Calculated properties

At the r2SCAN meta-GGA level, S on the O site (site 1 of 3) in ordered Cd0.25Zn0.75O (Pmn2_1, no. 31) (on 1 of 16 sublattice sites) shows a lattice parameter a of 6.723 Å, a lattice constant b of 5.853 Å, a unit-cell parameter c of 5.360 Å, an average nearest-neighbor distance at the 4-coordinate dopant site of 2.343 Å and a relative change in volume per atom of 3.096 %.
At the HSE06 hybrid DFT level, Ga2PdSc3(101) (P4/mmm, no. 123) (film thickness 6.3 Å) shows a calculated E_gap of 0.00 eV.
According to r2SCAN meta-GGA, Cd on the Cu site in Al3Cu2NiScY2 (Amm2, no. 38) (on 1 of 8 sublattice sites) has an electronic DOS in a window of about ±0.4 eV centered on the Fermi energy of 0.663 states/eV per atom.
According to r2SCAN meta-GGA, neutral antisite Fe on the Ni sublattice (site 6 of 9) in Co3Fe3Ni9Pd (Pm, no. 6) (simulation box of 32 atoms) has an electronic DOS in a window of about ±0.4 eV centered on the Fermi energy of 0.766 states/eV per atom, a degree of spin polarisation around EF of -66.06 %, a net spin magnetisation per cell of 44.3 μ_B and a maximum site-projected spin moment of 3.119 μ_B.